Simulation summary

SCAN+rVV10 gives ordered Mo₀.₅W₀.₅S₃ in C2/m (remark: doubtful: the cell and its end members may not have kept one structure) an excess enthalpy over a mechanical mixture of Imma MoS₃ and Imma WS₃ of -1.422 meV/atom.